First-principles data

Formula & Space group & Case & Functional & Remark & EA [eV] & lab value \\
\hline
HfMoO5 (hafnium molybdenum oxide) & Pmn21, No. 31 & (100)-oriented surface, 9.6 Å slab & PBE0@PBE & - & 4.61 & - \\
alpha-quartz-type carbon dioxide & - & (0001)-oriented surface, 7.7 Å slab & GGA-PBE & - & 3.85 & - \\
WSTe & R3m, No. 160 & atomically thin sheet, thickness of 2 layers & PBE+D3(BJ) & doubtful & 5.52 & - \\
ScInN2 (scandium indium nitride) & - & (010) thin film, approximately 8 Å thick, {110} in cubic notation, with yttrium replacing the outermost scandium & r2SCAN meta-GGA & - & 3.48 & - \\
SnGeS3 & P21/c, No. 14 & atomically thin sheet, thickness of 2 layers & HSE06 hybrid DFT & - & 3.63 & - \\
Sn2GeSe6 & P-31m, No. 162 & atomically thin sheet, thickness of 2 layers & PBEsol+D3 & - & 5.34 & - \\
orthorhombic indium monosulfide & Pnnm, No. 58 & (001)-oriented surface, 5.9 Å slab & GGA-PBEsol & - & 4.74 & - \\
zinc-blende InSb & F-43m & (110) surface, 9.4 Å film & HSEsol & - & 3.77 & electron affinity 4.59 eV (single crystal, (110) face, photoelectric threshold minus gap) \\